Calculated properties

Crystal; Symmetry; Case; Method; Remark; Result
W2MoSi6; C222; (001) surface, 6.6 Å film; PET-MAD-S 1.6 (machine-learned potential); -; γ_surf 2.04 J m⁻²
tetragonal RbNaHI(110) surface; P4mm; film 12.3 angstroms in thickness; DFT-PBE; -; electron affinity (EA) 1.54 eV
TiPtSi2; Pmn21; -; DFT-PBEsol; -; "cell length a 4.022 Å; b 5.559 Å; c-axis lattice parameter 5.069 Å; volumetric mass density 8.766 g cm⁻³; average nearest-neighbor distance ⟨dNN⟩ 2.542 Å; minimum distance between any two atoms 2.522 Å"
tetragonal AgNiIn(100) surface; I4mm; film 9.4 angstroms in thickness; PET-OMat-S (machine-learned potential); -; γ_surf 0.84 J m⁻²
monoclinic Ga4AlAs2P2Sb; Cm; -; RPBE; -; calculated bandgap energy 0.84 eV
monoclinic HfPtS2Se2; Pm; 2D sheet, 2 ML; PET-MAD-S 1.6+D3(BJ) (machine-learned potential); -; energy of cleavage 0.39 J m⁻²
cubic Ni3RuSi8; Pm-3m; V_Ni^{×} defect, 24-atom supercell, elemental reference states; DFT-PBE; -; formation energy E_f 2.25 eV
orthorhombic ZrPtGe2; Pmn2_1; -; PET-OMAD-S (machine-learned potential); -; K0 122 GPa
1T-SnSSe; -; 2D sheet, 1 layer thick; r2SCAN+D3(BJ); doubtful; ionisation energy 6.36 eV
orthorhombic Bi2Se3; -; 2D sheet, 2 ML; rVV10; -; ionisation energy 5.49 eV
trigonal LaYO3(11-20) surface; P3m1; film 5.7 angstroms in thickness; HSE06@PBE; -; electron affinity (EA) 1.18 eV
SrCo2As2; I4/mmm; Si substituting for As, 25% Si; DFT-PBE; -; "cell length a 4.044 Å; c-axis lattice parameter 10.86 Å; average nearest-neighbor distance at the 4-coordinate dopant site 2.261 Å; per-atom volume change ΔV/V0 -3.282 %"